cleavage of the Si-N bond of Si(NHSiH₃)₂(OH)-NHSiH₃, a silicon nitride model cluster, by H₂O with acetic acid assistance in water, 3 additional explicit H₂O, etchant at 1 mol L⁻¹, alternative pathway (associative) rather than the lowest found by PBE0-D3(BJ)/SMD//B3LYP-D4 (remark: this method missed its lab check; ωB97M-V's Si-N barriers are far below those from measured etch rates) => Gibbs free energy barrier at 25 °C (largest rise from the reactants or any preceding minimum) 64.9 kJ/mol
aqueous-phase oxidation of SiH₂(SiH₃)-SiH₃ (a model cluster for silicon) by HO₂⁻ at the Si-Si bond, 4 addl. explicit H2O, 1 M etchant, alt. path (not lowest found), stepwise oxidation by DLPNO-CCSD(T)/CBS//B3LYP-D4 plus ωB97M-V/SMD solvation (remark: this method missed its lab check) => Gibbs free energy barrier at 25 °C (largest rise from the reactants or any preceding minimum) 51.1 kJ/mol